Cs₄HfSe₄ in I-42m, tetragonal / r2SCAN+SOC / r2SCAN band gap with spin-orbit coupling: 3.09 eV
NaCmTe2 in R-3m / r2SCAN+rVV10 shifted to the HSE06 gap / calculated optical absorption onset relative to Eg: 0.21 eV / absorption threshold for vertical transitions at α = 10 μm⁻¹: 2.74 eV / direct-transition absorption coefficient α(589 nm): 1.4 per μm / ideal solar cell efficiency for a 0.5 μm thick absorber with direct absorption only: 18.6 %
La₅GaSe₈ in I-4, tetragonal / r2SCAN+rVV10 / average Bader volume per La atom: 21.4 Å3 / average Bader volume per Ga atom: 21.2 Å3 / average Bader volume per Se atom: 30.5 Å3
Ti₂MnCo₅B₂ in P4/mbm, tetragonal / r²SCAN / B 2p orbital occupancy per atom: 2.8 / occupied B 2p band center relative to the Fermi level: -4.53 eV